Calculated properties

| crystal | symmetry | system | method | remark | result |
|---|---|---|---|---|---|
| Sn<sub>4</sub>C<sub>3</sub>O | Cmmm, no. 65 | - | HSEsol | - | computed band gap 0.0 eV |
| C<sub>10</sub>H<sub>8</sub>Cl<sub>2</sub>CuI<sub>2</sub>N<sub>2</sub> | P-1, no. 2 | - | EV93 | - | magnetic moment 0.0 μB/atom |
| CaP<sub>2</sub>S<sub>4</sub> | I4/m, no. 87 | on the lattice of CaB2S4 | r²SCAN | - | computed band gap 0.0 eV |
| ScPtNiGa | P63mc | - | vdW-DF3-opt2 | - | density of states within about 0.2 eV of the Fermi level 0.648 states/eV per atom |
| Zn4P2ClI | R-3m | - | vdW-DF3-opt2 | - | computed band gap 0.0 eV |
| VWMn<sub>4</sub> | P-3m1, no. 164 | on the lattice of NbWMn4 | PBEsol | - | elastic constant C33 375.6 GPa; elastic constant C44 81.92 GPa; Poisson's ratio (Hill average) 0.328; longitudinal speed of sound in a polycrystal 5.916 km/s; transverse speed of sound in a polycrystal 2.991 km/s; elastic Debye temperature 431.9 K |
| CoFe<sub>3</sub>Ni<sub>4</sub> | P4/mmm, no. 123 | - | EAM (force field) | - | volume 11 Å³/atom |
| Ca<sub>3</sub>IrO<sub>6</sub> | Fm-3m, no. 225 | - | HSE06 | doubtful | computed band gap 1.3 eV |
| Sr<sub>2</sub>YScCu<sub>4</sub>Zn<sub>4</sub> | C2/m, no. 12 | - | BLYP | doubtful: it includes the strain energy of another functional's geometry | formation energy -0.3 eV/atom |
| HfWNbC3 | P3m1 | - | MACE-MPA-0 (machine-learned potential) | without LO-TO splitting | highest zone-center phonon 607 cm-1 |
| Co<sub>2</sub>Cu<sub>5</sub>Al | R-3m, no. 166 | +1.5% uniaxial strain along [0001], other dimensions held | r²SCAN | - | density of states within about 0.2 eV of the Fermi level 0.454 states/eV per atom; spin polarisation near the Fermi level -36.75 %; largest spin moment on one atom 1.947 μB |
| C<sub>2</sub>H<sub>10</sub>BN | P2<sub>1</sub>/c, no. 14 | at 3 GPa | AK13 | - | electron effective mass 1.28 m_e |
| Fe5Co2Pt2Ni | P4mm | -2.4% biaxial strain in the (100) plane | PBEsol+DMFT | - | computed band gap 0.0 eV |
| Au2N4TeSe | P1 | - | PET-OMat-S+D3(BJ) (machine-learned potential) | - | volume 25 Å³/atom |
| CoCrH6 | R-3 | - | HSE03 | - | magnetic moment 0.4 μB/atom |
| In<sub>5</sub>As<sub>3</sub>S<sub>3</sub> | Pmm2, no. 25 | +2.4% biaxial strain in the (010) plane | PBEsol | - | volume 29 Å³/atom |